Relaxed structures from a DFT study of the etch step CF3I(g) → CF2 (on 1 Ga) + F (on 1 Ga) + I (on 1 P) (CF3I breaking its C-I bond) on bare GaP(110)

They can include metastable forms and reference structures, such as a clean host or a free molecule. Learned potentials proposed many of the starting structures, and made any amorphous part.

A slab (CF3Ga30IP30), relaxed in r2SCAN+rVV10 with the first 24 atoms held:
65
Lattice="11.5331 0 0 0 10.8735 0 0 0 25" pbc="T T F"
P 1.923 1.507 6
P 5.767 1.509 6
P 9.61 1.507 6
P 1.922 6.945 6.001
P 5.767 6.945 6
P 9.611 6.945 6.001
Ga 0 0.376 6.609
Ga 3.845 0.375 6.609
Ga 7.688 0.375 6.609
Ga 0 5.812 6.609
Ga 3.845 5.813 6.609
Ga 7.689 5.813 6.609
Ga 1.923 2.694 8.055
Ga 5.767 2.695 8.055
Ga 9.611 2.694 8.055
P 0 4.058 8.123
P 3.844 4.06 8.124
P 7.689 4.06 8.124
Ga 1.922 8.131 8.055
Ga 5.767 8.131 8.055
Ga 9.611 8.131 8.055
P 0 9.496 8.125
P 3.844 9.496 8.125
P 7.689 9.496 8.125
Ga 3.841 0.004 10.05
Ga 7.685 0.002 10.049
P 1.919 1.379 10.046
P 5.765 1.383 10.043
P 9.607 1.381 10.047
Ga 0.005 5.433 10.049
Ga 3.839 5.436 10.046
Ga 7.697 5.443 10.043
P 1.922 6.819 10.048
P 5.767 6.811 10.038
P 9.618 6.82 10.048
Ga 11.531 0.001 10.05
Ga 5.772 2.695 12.032
Ga 9.61 2.695 12.037
P 0.007 4.04 11.965
P 3.839 4.045 11.959
P 7.688 4.07 11.964
Ga 1.925 8.136 12.037
Ga 5.753 8.147 12.001
Ga 9.609 8.139 12.036
P 0.001 9.498 11.977
P 3.842 9.509 11.965
P 7.685 9.501 11.979
Ga 1.93 2.66 12.056
Ga 0.018 0.373 13.506
Ga 7.697 0.392 13.493
Ga 3.795 5.788 13.472
Ga 7.7 5.815 13.488
Ga 11.511 5.792 13.473
Ga 3.887 0.273 13.628
P 5.732 6.924 14.044
P 1.946 1.484 14.114
P 5.787 1.541 14.078
P 9.625 1.513 14.093
P 1.89 6.931 14.088
P 9.608 6.951 14.099
I 4.425 9.267 15.974
F 3.855 1.06 17.127
F 2.116 10.65 17.183
C 3.435 10.694 17.346
F 3.722 10.358 18.6

A slab (CF3Ga30IP30), relaxed in r2SCAN+rVV10 with the first 24 atoms held:
65
Lattice="11.5331 0 0 0 10.8735 0 0 0 25" pbc="T T F"
P 1.923 1.507 6
P 5.767 1.509 6
P 9.61 1.507 6
P 1.922 6.945 6.001
P 5.767 6.945 6
P 9.611 6.945 6.001
Ga 0 0.376 6.609
Ga 3.845 0.375 6.609
Ga 7.688 0.375 6.609
Ga 0 5.812 6.609
Ga 3.845 5.813 6.609
Ga 7.689 5.813 6.609
Ga 1.923 2.694 8.055
Ga 5.767 2.695 8.055
Ga 9.611 2.694 8.055
P 0 4.058 8.123
P 3.844 4.06 8.124
P 7.689 4.06 8.124
Ga 1.922 8.131 8.055
Ga 5.767 8.131 8.055
Ga 9.611 8.131 8.055
P 0 9.496 8.125
P 3.844 9.496 8.125
P 7.689 9.496 8.125
P 1.919 1.376 10.043
P 5.766 1.382 10.043
P 9.608 1.38 10.047
Ga 0.004 5.435 10.049
Ga 3.838 5.438 10.044
Ga 7.697 5.445 10.041
P 1.922 6.822 10.049
P 5.767 6.812 10.038
P 9.617 6.822 10.049
Ga 11.531 10.872 10.05
Ga 3.842 0.003 10.053
Ga 7.685 0.001 10.05
Ga 1.924 2.659 12.049
Ga 5.771 2.7 12.028
Ga 9.612 2.695 12.036
P 0.007 4.045 11.968
P 3.834 4.042 11.952
P 7.69 4.068 11.958
Ga 1.927 8.137 12.041
Ga 5.755 8.143 12.003
Ga 9.607 8.139 12.037
P 0 9.496 11.977
P 3.845 9.509 11.976
P 7.683 9.502 11.983
Ga 0.014 0.374 13.501
Ga 7.692 0.394 13.499
Ga 3.792 5.78 13.467
Ga 7.707 5.807 13.485
Ga 11.519 5.798 13.48
Ga 3.888 0.293 13.62
P 5.734 6.904 14.032
P 1.939 1.488 14.108
P 9.623 1.515 14.093
P 5.786 1.555 14.078
P 1.901 6.936 14.095
P 9.609 6.952 14.101
I 4.705 9.249 16.022
F 3.366 0.847 16.991
C 4.154 10.789 17.518
F 5.252 0.501 17.987
F 3.514 10.212 18.532

A slab (CF3Ga30IP30), relaxed in r2SCAN+rVV10 with the first 24 atoms held:
65
Lattice="11.5331 0 0 0 10.8735 0 0 0 25" pbc="T T F"
P 1.923 1.507 6
P 5.767 1.509 6
P 9.61 1.507 6
P 1.922 6.945 6.001
P 5.767 6.945 6
P 9.611 6.945 6.001
Ga 0 0.376 6.609
Ga 3.845 0.375 6.609
Ga 7.688 0.375 6.609
Ga 0 5.812 6.609
Ga 3.845 5.813 6.609
Ga 7.689 5.813 6.609
Ga 1.923 2.694 8.055
Ga 5.767 2.695 8.055
Ga 9.611 2.694 8.055
P 0 4.058 8.123
P 3.844 4.06 8.124
P 7.689 4.06 8.124
Ga 1.922 8.131 8.055
Ga 5.767 8.131 8.055
Ga 9.611 8.131 8.055
P 0 9.496 8.125
P 3.844 9.496 8.125
P 7.689 9.496 8.125
Ga 0.002 0 10.048
P 1.923 1.378 10.044
P 5.766 1.376 10.043
P 9.612 1.378 10.045
Ga 3.844 5.441 10.045
Ga 7.69 5.444 10.043
Ga 11.532 5.441 10.043
P 1.922 6.82 10.045
P 5.766 6.821 10.049
P 9.612 6.823 10.047
Ga 7.689 10.872 10.049
Ga 3.844 10.87 10.056
Ga 1.915 2.687 12.033
Ga 5.765 2.706 12.015
Ga 9.614 2.694 12.03
P -0.001 4.06 11.961
P 3.837 4.054 11.962
P 7.693 4.057 11.957
Ga 1.927 8.134 12.034
Ga 5.763 8.129 12.045
Ga 9.613 8.134 12.039
P 0.003 9.498 11.975
P 3.846 9.5 11.981
P 7.687 9.494 11.975
Ga 0.002 0.38 13.493
Ga 7.695 0.38 13.485
Ga -0.001 5.809 13.48
Ga 3.845 5.801 13.482
Ga 7.696 5.801 13.479
Ga 3.829 0.326 13.571
P 1.912 1.527 14.092
P 5.776 1.528 14.07
P 9.612 1.515 14.092
P 1.924 6.938 14.084
P 5.772 6.922 14.091
P 9.612 6.941 14.093
I 4.527 10.145 16.303
F 3.692 7.439 17.101
F 2.048 8.84 17.166
C 3.336 8.673 17.422
F 3.547 8.857 18.722
